When an Ag_Zn center (site 2 of 2) in Mg₂Zn₃O₅ (R-3m) (on 1 of 12 sublattice sites) is calculated with DFT (r2SCAN), the net spin moment of the cell is 1 μB and the largest spin moment on one atom is 0.362 μB.
When a (010) surface slab of MgZn₃O₄ (t_film ≈ 8 Å, surface ∥ parent {110}_tet, Cu replacing the outermost Zn) is calculated with DFT-PBE, the mean distance to the nearest neighbour is 1.887 Å, the height between the outermost atoms is 6.966 Å and the distance from a replaced site to the nearest atom of the rest of the film is 1.864 Å.
When an isolated sheet of MoWReS₅Se is calculated with MACE-MPA-0 (machine-learned potential), the energy of mixing from Mo2ReS5Se and W2ReS5Se as such sheets is 8.077 meV/atom.
We ran PBE+D3(BJ) on Sb₄Se₃Te₃ (Pm) and found that its lattice constant a is 11.66 Å, its lattice constant b is 4.104 Å and its lattice constant c is 12.21 Å.
When a (100)-oriented surface of HfTiO₄ (hafnium titanate) (Pmn2₁) (7.8 Å thick) is calculated with DFT-PBEsol, the electron affinity is 3.51 eV.
We ran DFT-PBEsol on a S_Zn[0] center in cubic zinc monosulfide (32 atoms per supercell) and found that its mean outward shift of the defect site's first shell of neighbours is 0.122 Å and its largest shift of a host atom is 0.159 Å.
We ran PBE+D3(BJ) on a Cd_Al center in MgZnAl₄O₈ (I-4m2) (on 1 of 8 sublattice sites) and found that its theoretical widest gap near the Fermi level is 3.294 eV and its theoretical gap between filled and empty levels is 0.000 eV.
We ran r2SCAN+rVV10 on an isolated sheet of PbPTe₃ (R-3) (1 layer thick) and found that its formation energy is -0.05 eV/atom.
When a Cl_S center (site 2 of 2) in TaS₂ (tantalum disulphide) (R-3m) (on 1 of 16 sublattice sites) is calculated with PET-OMat-S (machine-learned potential) (remark: doubtful: it includes the strain energy of another functional's geometry), the substitution energy is -0.43 eV.
When a (110)-oriented surface of CoAuAgGa (P4mm) (4.1 Å thick) is calculated with vdW-DF-C09, the density of states within about 0.2 eV of the Fermi level is 0.964 states/eV per atom.
We ran PET-OMat-S (machine-learned potential) on a (11-20)-oriented surface of HfZrN₂ (P-6m2) (6.3 Å thick) and found that its surface energy is 1.89 J/m2.
We ran PBE+D3(BJ) on an As_Se center (site 6 of 6) in HfZrSnSe₆ (P3m1) (on 1 of 24 sublattice sites) and found that its lattice constant a is 3.762 Å, its lattice constant c is 17.97 Å, its mean distance from the doped site to its 3 nearest neighbours is 2.664 Å and its change in volume per atom is -1.237 %.
When Mn2Fe3Co3 (R-3m) is calculated with DFT-PBE, the net magnetic moment is 2.06 μB/atom.
When a (11-20)-oriented surface of B₂NP (P3m1) (5.8 Å thick) is calculated with DFT-PBE, the electron affinity is 4.41 eV.
We ran DFT-PBEsol on a (11-20)-oriented surface of Y₂GaInN₄ (R-3m) (8.4 Å thick) and found that its electron affinity is 3.05 eV.
We ran MACE-MPA-0 (machine-learned potential) on a Pᵢ[0] center in Na₄HgP₂ (R-3m) (28-atom cell, μi = μi(pure element)) and found that its formation energy is 1.04 eV.